{"compound": "zinc blende gallium monoarsenide", "space_group": "F-43m, no. 216", "system": "V_As–B_Ga, charge 0, spin 1/2, about Cs symmetry, nucleus: As with 4 Ga at 2.45 to 2.46 Å, 5.87 Å from the atom with the most spin", "method": "HSE06", "remark": "this charge is never the stable one; the isotropic part lacks core polarization; in a test radical the isotropic part was over 25% off the all-electron value", "⁷⁵As principal hyperfine coupling constant of smallest magnitude [MHz]": 67.1, "⁷⁵As principal hyperfine coupling constant of intermediate magnitude [MHz]": 68.0, "⁷⁵As principal hyperfine coupling constant of largest magnitude [MHz]": 86.5}